Relaxed structures from a DFT study of Be on Ga's site next to a vacancy of Ga in GaN (P63mc)

They can include metastable forms and reference structures, such as a clean host or a free molecule. Learned potentials proposed many of the starting structures, and made any amorphous part.

A periodic cell (BeGa76N78), relaxed in HSE06:
155
Lattice="11.1438 -2.7574 5.1846 -1.592 -8.2721 10.3692 6.3679 -5.5148 -10.3692" pbc="T T T"
N 7.965 -6.429 -8.414
Ga 6.38 -7.339 -7.779
N 12.723 -7.37 -5.842
N 6.394 -7.307 -5.822
N 9.555 -7.348 -5.82
N 4.753 -4.608 -5.849
Ga 6.491 -9.12 -5.165
Ga 4.784 -6.426 -5.179
Ga 7.984 -6.403 -5.18
Ga 11.162 -6.448 -5.198
N 6.355 -3.711 -3.285
N 6.394 -9.184 -3.215
N 9.57 -9.197 -3.226
N 12.738 -9.202 -3.228
N 15.912 -9.211 -3.232
N 4.774 -6.436 -3.232
N 7.966 -6.424 -3.224
N 11.14 -6.424 -3.226
N 3.192 -3.682 -3.231
Ga 4.795 -10.1 -2.564
Ga 7.978 -10.116 -2.588
Ga 11.157 -10.122 -2.607
Ga 14.323 -10.127 -2.603
Ga 12.74 -7.352 -2.612
Ga 15.903 -7.36 -2.617
Ga 6.369 -7.341 -2.589
Ga 9.551 -7.347 -2.6
Ga 7.91 -4.58 -2.562
Ga 4.799 -4.585 -2.534
N 6.358 -12.877 -0.648
N 14.315 -10.161 -0.639
N 4.773 -10.118 -0.627
N 7.97 -10.129 -0.63
N 11.15 -10.123 -0.638
N 3.185 -7.352 -0.633
N 6.353 -7.376 -0.64
N 12.736 -7.371 -0.646
N 9.538 -7.336 -0.638
N 4.844 -4.594 -0.605
N 7.846 -4.572 -0.624
N 11.104 -4.577 -0.633
N 3.158 -1.835 -0.637
Ga 4.762 -11.966 -0.005
Ga 7.924 -11.98 -0.002
Ga 6.363 -9.201 0.002
Ga 9.523 -9.153 0.004
Ga 12.751 -9.204 0.016
Ga 11.156 -6.464 0.001
Ga 4.781 -6.398 0
Ga 7.898 -6.426 -0.006
Ga 14.328 -6.435 0.007
Ga 3.256 -3.676 -0.016
Be 6.315 -3.63 -0.02
Ga 1.599 -0.934 0.003
Ga 14.511 -11.946 0.059
Ga 10.828 -11.81 0.133
Ga 9.446 -4.007 0.115
N 6.36 -3.687 1.84
N 4.773 -11.964 1.943
N 7.971 -11.956 1.947
N 3.167 -9.191 1.948
N 7.958 -6.435 1.949
N 11.15 -6.432 1.95
N 3.193 -3.675 1.949
N 9.552 -14.709 1.95
N 11.139 -11.938 1.972
N 14.342 -11.946 1.961
N 6.367 -9.203 1.954
N 9.559 -9.189 1.952
N 12.74 -9.192 1.958
N 1.578 -6.434 1.964
N 4.767 -6.444 1.959
N 9.551 -3.681 1.959
Ga 4.815 -4.573 2.539
Ga 6.42 -1.856 2.472
Ga 6.368 -12.87 2.587
Ga 9.54 -12.913 2.616
Ga 12.748 -12.923 2.58
Ga 4.753 -10.124 2.558
Ga 7.964 -10.119 2.58
Ga 11.155 -10.087 2.622
Ga 14.337 -10.101 2.609
Ga 3.181 -7.354 2.588
Ga 6.358 -7.352 2.575
Ga 9.55 -7.339 2.587
Ga 12.755 -7.346 2.602
Ga 1.621 -4.587 2.585
Ga 7.885 -4.572 2.567
Ga 11.154 -4.594 2.609
Ga 3.202 -1.841 2.581
N 14.341 -15.645 4.546
N 6.376 -12.85 4.537
N 1.555 -10.11 4.537
N 4.73 -10.134 4.493
N 7.963 -10.11 4.535
N 3.171 -7.362 4.548
N 6.365 -7.359 4.534
N 12.757 -7.352 4.548
N 9.564 -7.346 4.541
N 1.643 -4.594 4.545
N 4.794 -4.607 4.534
N 7.956 -4.6 4.533
N 11.139 -4.597 4.547
N 9.547 -12.863 4.565
N 12.728 -12.842 4.555
N 11.142 -10.101 4.561
Ga 12.724 -14.713 5.119
Ga 6.316 -9.223 5.089
Ga 4.758 -11.961 5.167
Ga 7.954 -11.944 5.185
Ga 11.145 -11.946 5.192
Ga 14.316 -11.942 5.184
Ga 3.166 -9.209 5.182
Ga 9.55 -9.177 5.17
Ga 12.748 -9.182 5.191
Ga 1.596 -6.428 5.182
Ga 4.771 -6.435 5.157
Ga 7.965 -6.432 5.153
Ga 11.173 -6.431 5.175
Ga 3.227 -3.673 5.173
Ga 6.371 -3.668 5.167
Ga 9.547 -3.683 5.175
N 6.268 -9.252 7.005
N 12.728 -14.707 7.109
N 3.17 -9.203 7.119
N 9.532 -9.173 7.143
N 7.965 -6.458 7.133
N 1.598 -6.438 7.137
N 11.173 -6.419 7.126
N 7.937 -11.92 7.178
N 11.123 -11.941 7.151
N 4.794 -6.458 7.16
Ga 7.867 -10.055 7.611
Ga 6.371 -7.46 7.595
Ga 9.533 -12.858 7.771
Ga 12.723 -12.877 7.763
Ga 1.598 -10.117 7.794
Ga 11.127 -10.105 7.771
Ga 0.004 -7.362 7.775
Ga 3.184 -7.39 7.759
Ga 9.602 -7.321 7.764
Ga 4.729 -10.186 7.872
N 7.793 -9.071 9.442
N 7.178 -8.006 9.442
N 4.662 -10.355 9.712
N 11.091 -10.095 9.733
N 3.184 -7.397 9.719
N 9.729 -7.247 9.726
Ga 11.123 -11.939 10.382
Ga 3.281 -9.311 10.357
Ga 9.641 -9.03 10.424
N 11.138 -11.95 12.322
N 9.561 -9.179 12.325
N 6.383 -9.177 12.42
Ga 7.914 -10.076 12.935

A periodic cell (BeGa76N78, charge +1, net moment 1 μB), relaxed in HSE06:
155
Lattice="11.1438 -2.7574 5.1846 -1.592 -8.2721 10.3692 6.3679 -5.5148 -10.3692" pbc="T T T"
N 7.958 -6.434 -8.416
Ga 6.364 -7.355 -7.782
N 6.364 -7.357 -5.827
N 9.553 -7.358 -5.824
N 12.735 -7.35 -5.813
N 4.763 -4.588 -5.826
Ga 6.374 -9.197 -5.186
Ga 4.774 -6.427 -5.187
Ga 7.958 -6.442 -5.196
Ga 11.142 -6.431 -5.178
N 6.371 -9.19 -3.232
N 9.554 -9.187 -3.228
N 12.738 -9.194 -3.228
N 15.919 -9.192 -3.241
N 4.778 -6.434 -3.23
N 7.964 -6.442 -3.243
N 11.146 -6.425 -3.224
N 3.184 -3.679 -3.233
N 6.365 -3.673 -3.245
Ga 4.784 -10.109 -2.592
Ga 7.961 -10.113 -2.595
Ga 11.144 -10.11 -2.592
Ga 14.333 -10.116 -2.594
Ga 6.37 -7.354 -2.597
Ga 12.739 -7.353 -2.587
Ga 15.913 -7.352 -2.594
Ga 9.559 -7.346 -2.594
Ga 4.772 -4.593 -2.602
Ga 7.96 -4.598 -2.647
N 6.37 -12.87 -0.652
N 7.746 -4.712 -0.719
N 11.514 -4.646 -0.66
N 3.176 -1.836 -0.659
N 4.776 -10.111 -0.637
N 7.966 -10.102 -0.638
N 11.147 -10.106 -0.639
N 14.338 -10.126 -0.641
N 3.184 -7.356 -0.637
N 6.368 -7.359 -0.639
N 12.749 -7.372 -0.639
N 9.575 -7.333 -0.634
N 4.763 -4.595 -0.642
Ga 14.344 -11.965 -0.002
Ga 4.785 -11.949 -0.001
Ga 7.958 -11.945 -0.008
Ga 11.139 -11.939 -0.001
Ga 3.182 -9.193 0.007
Ga 6.367 -9.199 0.002
Ga 9.563 -9.184 0
Ga 12.752 -9.201 -0.001
Ga 7.975 -6.483 0.024
Ga 4.775 -6.434 -0.002
Ga 11.181 -6.427 0.016
Ga 14.313 -6.388 -0.006
Ga 3.169 -3.669 -0.009
Ga 6.318 -3.641 0.023
Ga 1.595 -0.914 -0.003
N 9.548 -14.709 1.949
N 3.176 -3.678 1.949
N 4.776 -11.952 1.953
N 14.332 -11.954 1.952
N 7.957 -11.949 1.95
N 11.139 -11.949 1.951
N 3.175 -9.195 1.959
N 6.365 -9.196 1.956
N 9.55 -9.187 1.954
N 12.74 -9.2 1.951
N 1.585 -6.442 1.962
N 4.776 -6.434 1.952
N 7.959 -6.443 1.96
N 11.148 -6.442 1.958
N 6.357 -3.672 1.961
N 9.555 -3.676 2.205
Ga 11.233 -4.598 2.546
Ga 6.366 -12.868 2.593
Ga 9.548 -12.869 2.588
Ga 12.735 -12.856 2.592
Ga 4.765 -10.114 2.59
Ga 7.96 -10.112 2.594
Ga 11.145 -10.108 2.587
Ga 14.332 -10.115 2.593
Ga 3.181 -7.357 2.592
Ga 6.358 -7.362 2.594
Ga 9.56 -7.352 2.603
Ga 12.746 -7.363 2.59
Ga 1.587 -4.604 2.593
Ga 4.759 -4.599 2.595
Ga 7.913 -4.624 2.604
Ga 3.18 -1.841 2.591
Ga 6.36 -1.834 2.608
N 9.551 -12.869 4.543
N 12.737 -12.867 4.539
N 4.757 -10.107 4.542
N 11.146 -10.11 4.535
N 3.191 -7.352 4.543
N 6.367 -7.353 4.545
N 12.732 -7.36 4.545
N 1.589 -4.614 4.548
N 4.775 -4.595 4.547
N 11.154 -4.594 4.526
N 14.324 -15.614 4.557
N 6.368 -12.867 4.552
N 1.517 -10.06 4.582
N 7.958 -10.113 4.554
N 9.552 -7.355 4.551
N 7.952 -4.602 4.554
Ga 12.732 -14.694 5.201
Ga 7.966 -11.953 5.184
Ga 4.764 -11.944 5.17
Ga 11.151 -11.944 5.175
Ga 3.146 -9.188 5.179
Ga 6.355 -9.192 5.174
Ga 9.564 -9.195 5.186
Ga 12.734 -9.196 5.192
Ga 1.579 -6.472 5.181
Ga 4.776 -6.433 5.185
Ga 7.962 -6.442 5.192
Ga 11.146 -6.431 5.179
Ga 3.179 -3.684 5.186
Ga 6.364 -3.673 5.192
Ga 9.558 -3.677 5.172
N 12.732 -14.695 7.15
N 11.152 -11.945 7.108
N 3.187 -9.188 7.135
N 6.361 -9.194 7.127
N 9.569 -9.204 7.138
N 1.595 -6.432 7.138
N 4.778 -6.433 7.138
N 7.963 -6.444 7.143
N 11.142 -6.435 7.134
N 7.975 -11.958 7.167
Ga 1.571 -10.097 7.733
Ga 7.964 -10.112 7.728
Ga 0.01 -7.391 7.746
Ga 12.716 -12.853 7.823
Ga 9.589 -12.85 7.795
Ga 4.77 -10.112 7.766
Ga 11.153 -10.143 7.827
Ga 3.182 -7.353 7.771
Ga 6.367 -7.357 7.774
Ga 9.56 -7.368 7.78
N 4.765 -10.104 9.727
N 7.958 -9.875 9.656
N 9.566 -7.383 9.735
N 3.183 -7.349 9.728
N 6.363 -7.345 9.73
N 11.165 -10.231 9.773
Be 11.226 -11.917 10.397
Ga 3.165 -9.184 10.36
Ga 6.318 -9.168 10.393
Ga 9.641 -9.242 10.392
N 11.164 -11.941 12.209
N 6.356 -9.188 12.329
N 9.561 -9.191 12.331
Ga 7.962 -10.053 12.974

A periodic cell (BeGa76N78, net moment 2 μB), relaxed in HSE06:
155
Lattice="11.1438 -2.7574 5.1846 -1.592 -8.2721 10.3692 6.3679 -5.5148 -10.3692" pbc="T T T"
N 7.954 -6.436 -8.419
Ga 6.366 -7.353 -7.778
N 9.548 -7.351 -5.824
N 12.731 -7.363 -5.845
N 6.369 -7.348 -5.821
N 4.771 -4.593 -5.837
Ga 6.386 -9.182 -5.184
Ga 4.785 -6.417 -5.176
Ga 7.961 -6.428 -5.176
Ga 11.145 -6.439 -5.191
N 6.368 -3.689 -3.265
N 6.37 -9.193 -3.23
N 9.552 -9.19 -3.236
N 12.734 -9.194 -3.233
N 15.917 -9.196 -3.237
N 4.782 -6.424 -3.225
N 7.957 -6.426 -3.223
N 11.142 -6.436 -3.234
N 3.196 -3.682 -3.224
Ga 4.785 -10.106 -2.575
Ga 7.965 -10.112 -2.593
Ga 11.14 -10.109 -2.598
Ga 14.327 -10.111 -2.598
Ga 6.37 -7.351 -2.587
Ga 12.733 -7.353 -2.596
Ga 15.913 -7.355 -2.603
Ga 9.545 -7.348 -2.592
Ga 4.803 -4.583 -2.543
Ga 7.927 -4.587 -2.541
N 6.368 -12.871 -0.638
N 4.777 -10.111 -0.63
N 7.962 -10.12 -0.638
N 11.134 -10.101 -0.639
N 14.334 -10.099 -0.639
N 6.367 -7.364 -0.638
N 12.734 -7.352 -0.64
N 3.198 -7.341 -0.633
N 9.535 -7.34 -0.637
N 4.86 -4.557 -0.602
N 7.85 -4.555 -0.598
N 11.118 -4.595 -0.635
N 3.165 -1.841 -0.642
Ga 7.961 -11.96 0
Ga 4.78 -11.948 0.005
Ga 11.09 -11.93 0.023
Ga 14.384 -11.922 0.027
Ga 3.193 -9.177 0.009
Ga 6.372 -9.19 0.004
Ga 9.536 -9.174 0.001
Ga 12.734 -9.188 0.001
Ga 4.801 -6.396 -0.001
Ga 7.929 -6.395 -0.003
Ga 11.136 -6.438 -0.002
Ga 14.33 -6.437 0.008
Ga 3.239 -3.685 -0.007
Be 6.357 -3.745 0.022
Ga 9.466 -3.73 0.017
Ga 1.585 -0.927 -0.002
N 6.365 -3.696 1.84
N 9.544 -14.706 1.954
N 4.774 -11.951 1.954
N 7.964 -11.953 1.954
N 11.136 -11.943 1.96
N 14.339 -11.941 1.963
N 3.18 -9.194 1.958
N 6.368 -9.199 1.958
N 9.548 -9.191 1.956
N 12.738 -9.193 1.954
N 1.591 -6.436 1.954
N 4.777 -6.444 1.956
N 7.958 -6.439 1.956
N 11.149 -6.44 1.952
N 3.185 -3.677 1.952
N 9.548 -3.686 1.958
Ga 4.803 -4.588 2.546
Ga 6.321 -1.915 2.541
Ga 6.367 -12.872 2.587
Ga 9.549 -12.878 2.602
Ga 12.736 -12.81 2.608
Ga 4.774 -10.112 2.591
Ga 7.958 -10.115 2.596
Ga 11.142 -10.096 2.595
Ga 14.339 -10.09 2.603
Ga 3.187 -7.352 2.588
Ga 6.369 -7.357 2.59
Ga 12.746 -7.35 2.596
Ga 9.549 -7.347 2.586
Ga 1.601 -4.595 2.586
Ga 7.919 -4.585 2.556
Ga 11.142 -4.605 2.588
Ga 3.174 -1.845 2.589
N 6.367 -12.871 4.534
N 1.582 -10.113 4.547
N 4.772 -10.112 4.544
N 11.149 -10.108 4.546
N 3.186 -7.359 4.543
N 9.562 -7.351 4.541
N 12.756 -7.35 4.549
N 1.597 -4.597 4.545
N 4.78 -4.594 4.524
N 7.953 -4.594 4.528
N 11.139 -4.599 4.542
N 14.336 -15.63 4.552
N 9.552 -12.868 4.551
N 12.738 -12.853 4.558
N 7.958 -10.114 4.556
N 6.371 -7.361 4.553
Ga 12.73 -14.709 5.168
Ga 4.774 -11.956 5.173
Ga 7.951 -11.96 5.186
Ga 11.137 -11.943 5.193
Ga 3.179 -9.197 5.185
Ga 6.358 -9.199 5.183
Ga 9.556 -9.187 5.173
Ga 12.746 -9.186 5.184
Ga 1.607 -6.434 5.185
Ga 4.775 -6.427 5.163
Ga 7.968 -6.429 5.163
Ga 11.16 -6.437 5.181
Ga 3.193 -3.677 5.174
Ga 6.366 -3.683 5.176
Ga 9.545 -3.689 5.177
N 12.73 -14.708 7.126
N 7.942 -11.962 7.137
N 11.134 -11.949 7.146
N 3.189 -9.2 7.138
N 9.554 -9.187 7.127
N 1.599 -6.438 7.141
N 4.77 -6.432 7.123
N 7.966 -6.434 7.123
N 11.147 -6.435 7.139
N 6.353 -9.203 7.167
Ga 7.96 -10.117 7.726
Ga 6.366 -7.355 7.719
Ga 9.536 -12.87 7.779
Ga 12.73 -12.871 7.776
Ga 4.768 -10.154 7.794
Ga 1.592 -10.116 7.777
Ga 11.145 -10.109 7.774
Ga 0.014 -7.361 7.78
Ga 3.191 -7.366 7.772
Ga 9.556 -7.352 7.766
N 4.552 -10.403 9.705
N 8.172 -10.23 9.653
N 11.156 -10.11 9.731
N 3.19 -7.381 9.732
N 9.563 -7.347 9.729
N 6.372 -7.108 9.652
Ga 11.127 -11.954 10.367
Ga 3.177 -9.226 10.379
Ga 9.599 -9.16 10.393
N 11.14 -11.951 12.321
N 9.562 -9.186 12.33
N 6.368 -9.188 12.577
Ga 8.007 -10.143 12.969

A periodic cell (BeGa76N78, charge -2, net moment 2 μB), relaxed in HSE06:
155
Lattice="11.1438 -2.7574 5.1846 -1.592 -8.2721 10.3692 6.3679 -5.5148 -10.3692" pbc="T T T"
N 7.956 -6.434 -8.42
Ga 6.364 -7.354 -7.777
N 12.729 -7.365 -5.846
N 6.375 -7.348 -5.821
N 9.552 -7.349 -5.826
N 4.779 -4.589 -5.838
Ga 6.364 -9.195 -5.189
Ga 4.781 -6.423 -5.18
Ga 7.962 -6.426 -5.176
Ga 11.148 -6.434 -5.191
N 6.371 -3.684 -3.265
N 6.373 -9.191 -3.231
N 9.555 -9.188 -3.236
N 12.737 -9.196 -3.233
N 15.917 -9.196 -3.239
N 4.786 -6.42 -3.224
N 7.959 -6.425 -3.225
N 11.145 -6.434 -3.235
N 3.198 -3.681 -3.224
Ga 4.776 -10.111 -2.6
Ga 7.966 -10.111 -2.597
Ga 11.145 -10.12 -2.584
Ga 14.326 -10.126 -2.582
Ga 6.372 -7.35 -2.59
Ga 12.734 -7.356 -2.594
Ga 15.914 -7.357 -2.604
Ga 9.549 -7.347 -2.59
Ga 4.81 -4.579 -2.544
Ga 7.936 -4.578 -2.536
N 6.371 -12.869 -0.641
N 4.775 -10.111 -0.639
N 7.958 -10.116 -0.64
N 11.116 -10.079 -0.634
N 14.351 -10.091 -0.633
N 6.369 -7.362 -0.639
N 12.741 -7.359 -0.639
N 3.196 -7.341 -0.637
N 9.532 -7.336 -0.637
N 4.857 -4.563 -0.603
N 7.854 -4.554 -0.597
N 11.13 -4.621 -0.629
N 3.171 -1.837 -0.641
Ga 7.973 -11.958 -0.007
Ga 11.172 -11.959 -0.015
Ga 14.295 -11.98 -0.019
Ga 4.779 -11.949 -0.007
Ga 3.189 -9.181 -0.004
Ga 6.369 -9.19 -0.004
Ga 9.539 -9.172 -0.002
Ga 12.738 -9.206 -0.01
Ga 4.8 -6.398 -0.006
Ga 7.937 -6.38 -0.007
Ga 11.14 -6.438 -0.004
Ga 14.331 -6.437 0.004
Ga 3.244 -3.681 -0.008
Be 6.367 -3.742 0.012
Ga 1.589 -0.924 -0.008
N 6.365 -3.699 1.84
N 4.775 -11.95 1.948
N 9.545 -14.703 1.952
N 7.962 -11.95 1.95
N 11.132 -11.934 1.957
N 14.339 -11.937 1.956
N 3.18 -9.194 1.952
N 6.367 -9.197 1.95
N 9.543 -9.187 1.956
N 12.739 -9.192 1.953
N 1.591 -6.436 1.953
N 4.776 -6.445 1.952
N 7.958 -6.44 1.953
N 11.151 -6.446 1.955
N 3.186 -3.677 1.952
N 9.553 -3.693 1.957
Ga 4.807 -4.589 2.548
Ga 7.93 -4.582 2.547
Ga 6.33 -1.911 2.531
Ga 6.37 -12.869 2.586
Ga 9.557 -12.868 2.592
Ga 12.735 -12.817 2.572
Ga 4.774 -10.11 2.59
Ga 7.958 -10.112 2.596
Ga 11.14 -10.1 2.588
Ga 14.34 -10.101 2.588
Ga 3.186 -7.352 2.59
Ga 6.371 -7.356 2.59
Ga 12.749 -7.354 2.594
Ga 9.548 -7.347 2.59
Ga 1.599 -4.596 2.589
Ga 11.14 -4.603 2.579
Ga 3.179 -1.841 2.586
N 14.337 -15.632 4.544
N 6.371 -12.868 4.533
N 9.55 -12.865 4.548
N 12.735 -12.853 4.547
N 1.588 -10.113 4.546
N 4.778 -10.108 4.539
N 7.958 -10.111 4.547
N 11.146 -10.104 4.546
N 3.196 -7.356 4.543
N 6.374 -7.36 4.543
N 9.56 -7.351 4.543
N 12.758 -7.349 4.549
N 1.6 -4.593 4.546
N 4.782 -4.596 4.524
N 7.953 -4.597 4.526
N 11.143 -4.601 4.541
Ga 12.732 -14.708 5.155
Ga 4.779 -11.949 5.176
Ga 7.953 -11.948 5.203
Ga 11.139 -11.942 5.19
Ga 3.185 -9.195 5.188
Ga 6.366 -9.192 5.209
Ga 9.548 -9.189 5.192
Ga 12.744 -9.187 5.184
Ga 1.602 -6.437 5.183
Ga 4.786 -6.433 5.181
Ga 7.962 -6.433 5.183
Ga 11.157 -6.438 5.183
Ga 3.194 -3.678 5.176
Ga 6.369 -3.684 5.179
Ga 9.544 -3.687 5.171
N 12.731 -14.707 7.121
N 7.941 -11.956 7.14
N 11.134 -11.948 7.143
N 3.193 -9.2 7.139
N 9.55 -9.188 7.131
N 1.604 -6.436 7.141
N 4.775 -6.433 7.124
N 7.964 -6.438 7.126
N 11.149 -6.434 7.138
N 6.359 -9.198 7.153
Ga 9.529 -12.861 7.795
Ga 12.727 -12.869 7.775
Ga 1.598 -10.111 7.775
Ga 4.798 -10.138 7.804
Ga 11.131 -10.104 7.79
Ga 0.01 -7.354 7.767
Ga 3.201 -7.361 7.776
Ga 6.367 -7.365 7.846
Ga 9.547 -7.357 7.78
Ga 7.948 -10.108 7.853
N 4.545 -10.412 9.701
N 8.061 -10.178 9.714
N 11.173 -10.105 9.737
N 3.19 -7.37 9.732
N 9.561 -7.349 9.731
N 6.356 -7.225 9.711
Ga 7.885 -11.913 10.352
Ga 11.117 -11.946 10.357
Ga 3.198 -9.212 10.37
Ga 9.509 -9.21 10.351
N 11.145 -11.953 12.32
N 9.568 -9.188 12.325
N 6.365 -9.192 12.582
Ga 8.003 -10.14 12.936

A periodic cell (BeGa76N78, charge -3, net moment 1 μB), relaxed in HSE06:
155
Lattice="11.1438 -2.7574 5.1846 -1.592 -8.2721 10.3692 6.3679 -5.5148 -10.3692" pbc="T T T"
N 7.959 -6.437 -8.416
Ga 6.372 -7.352 -7.783
N 6.376 -7.359 -5.831
N 9.562 -7.349 -5.833
N 12.759 -7.35 -5.82
N 4.779 -4.599 -5.845
Ga 6.368 -9.192 -5.166
Ga 9.553 -9.187 -5.186
Ga 4.784 -6.432 -5.194
Ga 7.966 -6.426 -5.196
Ga 11.159 -6.436 -5.188
N 9.556 -9.183 -3.252
N 4.768 -6.433 -3.255
N 7.971 -6.437 -3.256
N 6.361 -9.197 -3.226
N 12.735 -9.194 -3.232
N 15.92 -9.198 -3.232
N 11.151 -6.435 -3.231
N 3.186 -3.674 -3.234
N 6.368 -3.689 -3.225
Ga 4.802 -10.136 -2.567
Ga 11.129 -10.104 -2.577
Ga 14.33 -10.109 -2.596
Ga 9.547 -7.358 -2.591
Ga 12.745 -7.354 -2.595
Ga 15.96 -7.334 -2.637
Ga 4.777 -4.61 -2.579
Ga 7.959 -4.615 -2.578
Ga 7.958 -10.111 -2.536
Ga 6.37 -7.357 -2.541
N 4.541 -10.416 -0.675
N 8.1 -10.197 -0.697
N 6.36 -7.186 -0.698
N 6.263 -12.824 -0.6
N 11.179 -10.103 -0.631
N 14.339 -10.115 -0.644
N 3.194 -7.374 -0.638
N 12.744 -7.351 -0.637
N 9.562 -7.35 -0.642
N 4.745 -4.564 -0.631
N 7.987 -4.575 -0.63
N 11.151 -4.591 -0.635
N 3.163 -1.822 -0.634
Be 4.776 -12.008 0.021
Ga 14.326 -11.954 -0.001
Ga 7.881 -11.901 -0.011
Ga 11.115 -11.945 -0.015
Ga 3.208 -9.216 0.014
Ga 9.503 -9.212 -0.013
Ga 12.747 -9.195 0.002
Ga 4.813 -6.454 -0.008
Ga 7.923 -6.472 -0.011
Ga 11.137 -6.44 -0.003
Ga 14.339 -6.435 -0.008
Ga 3.172 -3.659 0
Ga 6.371 -3.695 -0.013
Ga 1.569 -0.861 -0.006
N 4.771 -11.966 1.839
N 11.146 -11.953 1.95
N 9.561 -14.715 1.955
N 7.961 -11.959 1.956
N 14.338 -11.958 1.951
N 3.176 -9.192 1.957
N 9.562 -9.191 1.956
N 12.746 -9.196 1.959
N 1.596 -6.437 1.951
N 4.769 -6.423 1.956
N 7.965 -6.427 1.958
N 11.147 -6.435 1.955
N 3.179 -3.672 1.957
N 6.372 -3.677 1.951
N 9.559 -3.663 1.962
N 6.357 -9.195 2.143
Ga 6.337 -12.84 2.541
Ga 4.812 -10.141 2.517
Ga 7.922 -10.095 2.546
Ga 9.54 -12.864 2.576
Ga 12.742 -12.867 2.591
Ga 11.139 -10.11 2.582
Ga 14.345 -10.121 2.592
Ga 3.2 -7.36 2.589
Ga 6.364 -7.394 2.555
Ga 9.541 -7.361 2.582
Ga 12.74 -7.355 2.589
Ga 1.593 -4.599 2.592
Ga 4.779 -4.6 2.585
Ga 7.967 -4.6 2.587
Ga 11.145 -4.594 2.595
Ga 3.183 -1.83 2.585
Ga 6.381 -1.84 2.592
N 6.361 -12.867 4.524
N 9.553 -12.875 4.541
N 12.726 -12.867 4.544
N 1.586 -10.107 4.547
N 4.748 -10.135 4.548
N 11.152 -10.113 4.545
N 3.183 -7.352 4.548
N 9.552 -7.354 4.547
N 12.734 -7.36 4.546
N 1.591 -4.597 4.543
N 4.778 -4.587 4.543
N 7.974 -4.582 4.548
N 11.145 -4.604 4.546
N 14.407 -15.593 4.581
N 7.984 -10.126 4.559
N 6.366 -7.32 4.565
Ga 6.361 -9.195 5.101
Ga 12.796 -14.71 5.178
Ga 4.774 -11.951 5.182
Ga 7.954 -11.952 5.17
Ga 11.143 -11.954 5.177
Ga 3.191 -9.197 5.182
Ga 9.551 -9.198 5.176
Ga 12.753 -9.205 5.178
Ga 1.589 -6.438 5.195
Ga 4.777 -6.429 5.189
Ga 7.957 -6.427 5.179
Ga 11.142 -6.435 5.178
Ga 6.376 -3.674 5.182
Ga 9.574 -3.64 5.179
N 12.737 -14.706 7.138
N 7.958 -11.958 7.134
N 11.141 -11.952 7.135
N 3.18 -9.19 7.142
N 6.363 -9.193 7.108
N 9.555 -9.191 7.137
N 1.571 -6.447 7.128
N 4.761 -6.43 7.148
N 7.959 -6.434 7.14
N 11.145 -6.438 7.134
Ga 9.549 -12.869 7.777
Ga 12.742 -12.869 7.773
Ga 1.588 -10.104 7.782
Ga 4.778 -10.113 7.765
Ga 7.949 -10.112 7.753
Ga 11.148 -10.113 7.768
Ga 6.357 -7.36 7.763
Ga 9.551 -7.353 7.773
Ga -0.024 -7.333 7.833
Ga 3.158 -7.344 7.799
N 4.782 -10.118 9.727
N 7.964 -10.102 9.712
N 11.146 -10.112 9.715
N 3.17 -7.382 9.743
N 6.364 -7.356 9.726
N 9.555 -7.351 9.722
Ga 7.964 -11.937 10.374
Ga 11.146 -11.942 10.379
Ga 3.183 -9.196 10.364
Ga 6.371 -9.195 10.368
Ga 9.554 -9.192 10.357
N 11.141 -11.941 12.331
N 6.383 -9.196 12.327
N 9.554 -9.199 12.285
Ga 7.993 -10.095 13.01
